When H incorporated interstitially just under the mixed Co–Si termination of CoSi(100) (areal hydrogen concentration 1.3 nm⁻², lowest-energy configuration with the atom in the first 2.15 Å below the surface) is calculated with BEEF-vdW on rescaled rev-vdW-DF2 geometries (remark: the same calculation in rev-vdW-DF2 missed its lab check on pure metals), the energy relative to the adsorbed state H* is 0.91 eV.